hexagonal NaCaP in P-62m / optB88-vdW / harmonic mean of the directional hole effective masses 0.461 m_0
trigonal BaPBiO₆ in P312 / r²SCAN (remark: doubtful) / harmonic mean of the directional hole effective masses 5.013 m_0
orthorhombic CsRbAsBr₅ in Imm2 / BLYP / harmonic mean of the directional hole effective masses 3.240 m_0 / highest zone-center phonon frequency of the computed cell 243.8 cm^-1 / enthalpy of mixing ΔH_mix from the I4mm end members Cs₂AsBr₅ and Rb₂AsBr₅ 2.079 meV/atom
RaAl2H6 in R3m / N12 (remark: doubtful) / harmonic mean of the directional hole effective masses 1.326 m_0
Be2PN3 in Cmc21 / r²SCAN / harmonic mean of the directional hole effective masses 0.963 m_0 / G_VRH 194.2 GPa / E_VRH 454.9 GPa / highest zone-center phonon frequency of the computed cell 1024 cm^-1 / isotropic Poisson ratio (VRH) 0.171 / aggregate compressional wave velocity VP 12.32 km s⁻¹
trigonal HfSnPtS₆ in P3m1 / rVV10 / harmonic mean of the directional hole effective masses 1.345 m_0 / G_VRH 25.72 GPa / E_VRH 64.28 GPa / c11 144.8 GPa / c12 37.03 GPa
Hf3Ge3N8 in R-3m / r²SCAN+D3(BJ) / harmonic mean of the directional hole effective masses 0.711 m_0 / highest zone-center phonon frequency of the computed cell 872.1 cm^-1 / enthalpy of mixing ΔH_mix from the Fd-3m end members Ge₃N₄ and Hf₃N₄ 197.0 meV/atom
triclinic SnPbSe₄O₁₂ in P-1 / PBEsol / harmonic mean of the directional hole effective masses 2.506 m_0 / highest zone-center phonon frequency of the computed cell 837.3 cm^-1 / enthalpy of mixing ΔH_mix from the P21/c end members SnSe₂O₆ and PbSe₂O₆ 0.593 meV/atom
Ba4SnGeSeS7 in P1 / PBEsol / harmonic mean of the directional hole effective masses 0.502 m_0 / G_VRH 14.03 GPa / E_VRH 36.25 GPa / highest zone-center phonon frequency of the computed cell 381.6 cm^-1 / enthalpy of mixing ΔH_mix from the P1 end members Ba₄Sn₂SeS₇ and Ba₄Ge₂SeS₇ 7.137 meV/atom / isotropic Poisson ratio (VRH) 0.292
monoclinic LiSeAsS in Pm / r²SCAN (remark: doubtful) / harmonic mean of the directional hole effective masses 0.299 m_0
trigonal Mg₃Cd₂ZnTe₆ in P3m1 / optB86b-vdW / harmonic mean of the directional hole effective masses 0.316 m_0
orthorhombic AlInGaAsP₂ in C222₁ / SOGGA / harmonic mean of the directional hole effective masses 0.218 m_0 / G_VRH 38.93 GPa / E_VRH 99.80 GPa / highest zone-center phonon frequency of the computed cell 424.0 cm^-1 / enthalpy of mixing ΔH_mix from the I-4m2 end members In₂GaAsP₂ and Al₂GaAsP₂ -1.383 meV/atom / isotropic Poisson ratio (VRH) 0.282
PbSnSSe in R3m / r²SCAN / harmonic mean of the directional hole effective masses 0.129 m_0
monoclinic CsGeF₃ in P2₁/m / PBEsol (remark: doubtful: two programs disagree under PBEsol) / harmonic mean of the directional hole effective masses 1.814 m_0
CsKAuBi in Ama2 / r²SCAN (remark: doubtful) / harmonic mean of the directional hole effective masses 1.099 m_0
tetragonal CsRbLi₂S₂ in P4mm / OFR2 / harmonic mean of the directional hole effective masses 1.157 m_0
trigonal Be₆TeO₅ in P31m / r²SCAN (remark: doubtful) / harmonic mean of the directional hole effective masses 3.304 m_0
rock-salt SrO, 4 GPa / AM05 (remark: doubtful) / harmonic mean of the directional hole effective masses 0.818 m_0
rhombohedral NaSr₂AgCl₆ in R3 / r²SCAN (remark: doubtful) / harmonic mean of the directional hole effective masses 5.489 m_0
tetragonal SnSi₁₁ in P-4m2 / TPSS / harmonic mean of the directional hole effective masses 0.232 m_0
Pb3Bi2Se6 in R-3m / mTASK / harmonic mean of the directional hole effective masses 0.344 m_0
tetragonal RbKO in P4₂/mmc / r²SCAN / harmonic mean of the directional hole effective masses 3.176 m_0
monoclinic Al₃InSnO₈ in Cm / r²SCAN (remark: doubtful) / harmonic mean of the directional hole effective masses 3.851 m_0
orthorhombic Sc₂YN₃ in Immm / M11-L / harmonic mean of the directional hole effective masses 0.407 m_0